Crystal & Functional & Remark & Result \\
\hline
I-42d silver aluminum selenide (101) covered by Pnnm platinum digermanide (101) & r²SCAN+rVV10 & this method failed a lab check: work of separation & ideal work of separation (W_sep) 1.04 J/m2 \\
Fd-3m ScNi2(111) on R-3c NaNO3(0001) & r²SCAN+rVV10 & this method failed a lab check: work of separation & ideal work of separation (W_sep) 6.58 J/m2 \\
diamond(111)–dinickel phosphide interface & r²SCAN with HSE06 band edges & this method failed its lab check & ΦBn 4.42 eV; ΦBp 0.88 eV \\
C2/m gallium oxide (100) covered by P4/nmm lanthanum oxyfluoride (100) & r²SCAN+rVV10 & - & ideal work of separation (W_sep) 1.03 J/m2; minimum interfacial distance 1.91 Å; interface dipole (ID) -1.77 eV \\
Cmcm YSi(010) on Cm B4C(010) & r²SCAN+rVV10 & - & minimum interfacial distance 2.09 Å \\
interface between bismuth(0001) and β-silicon nitride-structured silicon nitride (10−10) & r²SCAN+rVV10 & this method failed its lab check & separation work 0.85 J/m2; work of adhesion (lesser of the work of separation and twice the metal surface energy) 0.62 J/m2; contact angle 0 ° \\
film of Ia-3 gadolinium oxide (110) on F-43m beryllium selenide (110) & r²SCAN+rVV10 with HSE06 band edges & 4f levels left out & valence band lineup (Gd2O3 measured from BeSe) -2.57 eV; conduction band lineup (Gd2O3 measured from BeSe) -0.52 eV \\
P63mc cadmium selenide (10-10) covered by Fm-3m Co2MnSn(111) & r²SCAN+rVV10 & this method failed a lab check: work of separation & ideal work of separation (W_sep) 2.14 J/m2 \\
Zr3Co on amorphous HfO2 & r²SCAN & a learned potential made the glass; this method failed a lab check: effective work function on HfO₂ & EWF 3.508 eV \\
interface between platinum(111) and ZrO2-ended barium zirconate (001) & r²SCAN+rVV10 & - & film–substrate separation 2.27 Å \\
Cmce Ba2PdF6(100) covered by Fm-3m lead sulfide (100) & r²SCAN+rVV10 & - & ideal work of separation (W_sep) 0.70 J/m2; minimum interfacial distance 2.42 Å; interface dipole (ID) 0.01 eV \\
Fm-3m lead selenide (100) covered by P-3m1 platinum diselenide (0001) & r²SCAN+rVV10 & this method failed a lab check: work of separation & ideal work of separation (W_sep) 0.42 J/m2 \\
P42/mnm RuIn3(001) covered by I41/amd molybdenum monoboride (001) & r²SCAN+rVV10 & this method failed a lab check: work of separation & ideal work of separation (W_sep) 2.22 J/m2 \\
crystalline TiZrC2 on amorphous HfO2 with 4.5 O/nm² between them & r²SCAN & a learned potential made the glass; this method failed its lab check & EWF 3.381 eV \\
R-3m cadmium cyanamide (01-12) covered by Cmc21 barium zinc fluoride (010) & r²SCAN+rVV10 & - & ideal work of separation (W_sep) 0.47 J/m2; minimum interfacial distance 2.34 Å; interface dipole (ID) -0.44 eV \\
P63/mmc VP(10-10) on R-3m RbNdSe2(0001) & r²SCAN+rVV10 & - & minimum interfacial distance 3.36 Å; interface dipole (ID) 2.74 eV \\
F-43m beryllium sulfide (110) covered by P6/mmm BaAg5(11-21) & r²SCAN+rVV10 & - & minimum interfacial distance 2.59 Å; interface dipole (ID) -1.30 eV \\
Fm-3m zirconium nitride (100) covered by P42/nmc zirconia(001) & r²SCAN+rVV10 & carriers leaked into the film; this method missed its lab check & optical dielectric constant of the film along the surface normal 4.76 \\
F-43m SiGe(110) on P-4m2 AlInP2(100) [zincblende (110)], fit 3 & r²SCAN+rVV10 with dielectric-dependent hybrid r²SCAN band edges & this method missed its lab check & valence band lineup (SiGe measured from AlInP2) 1.03 eV; conduction band lineup (SiGe measured from AlInP2) -0.33 eV \\
film of Pa-3 MgSe2(110) on P3m1 CuScS2(11-20) & r²SCAN+rVV10 with HSE06 band edges & - & valence band lineup (MgSe2 measured from CuScS2) -0.53 eV; conduction band lineup (MgSe2 measured from CuScS2) 0.28 eV \\
Pm-3m TiIr3(100) on F-43m TiPtSn(100) & r²SCAN+rVV10 with HSE06 band edges & this method failed a lab check: a barrier's change between two metals on one substrate & ΦBn 0.93 eV; ΦBp 0.28 eV \\
R-3m PdCoO2(01-12) covered by Pnma iron monoboride (110) & r²SCAN+rVV10 & - & ideal work of separation (W_sep) 2.67 J/m2; minimum interfacial distance 1.41 Å; contact potential -0.22 eV \\
hafnium silicate covered by crystalline Ta3ZrN4, interfacial oxygen 2 nm⁻² & r²SCAN & a learned potential made the glass; this method failed its lab check & EWF 5.582 eV \\
hafnium disulfide/molybdenum disulfide van der Waals heterostructure & r²SCAN+rVV10 with HSE06 band edges & this method failed a lab check: barrier for holes & valence band lineup (MoS2 measured from HfS2) 0.630 eV \\
Fddd TiSi2(001) on C2/m MnPS3(001) & r²SCAN+rVV10 & this method failed a lab check: work of separation & ideal work of separation (W_sep) 0.65 J/m2 \\
P-4m2 AlInP2(100) [zincblende (110)] on P-4m2 InGaAs2(100) [zincblende (110)], fit 2 & r²SCAN+rVV10 with dielectric-dependent hybrid r²SCAN band edges & not checked against measurements & valence band lineup (AlInP2 measured from InGaAs2) -0.91 eV; conduction band lineup (AlInP2 measured from InGaAs2) 0.88 eV \\
hafnium oxide covered by crystalline Ta3W & r²SCAN & a learned potential made the glass & work function of the separated electrode 3.819 eV; unrelaxed W_sep 3.422 J/m2 \\
4H-SiC(000-1)–ruthenium interface & r²SCAN with HSE06 band edges & this method failed its lab check & ΦBn 1.29 eV; ΦBp 1.85 eV \\
alumina covered by Mn3W & r²SCAN with HSE06 band edges & a learned potential made the glass; doubtful & ΦBp 4.187 eV \\
amorphous Sr0.9Al0.1O1.05 on InP & dielectric-dependent PBE0 & a learned potential made the glass; this method failed its lab check & calculated insulator band gap 4.510 eV \\
germanium(111)–RuZn3 interface & r²SCAN & - & areal energy density of the interface 0.97 J/m2 \\
interface between tantalum(110) and yttrium tantalate (010) & r²SCAN+rVV10 & - & film–substrate separation 1.42 Å \\